LaY2B6 (R-3m), +2% biaxial strain in the (0001) plane by r2SCAN meta-GGA -> V/N 13.3 Å3/atom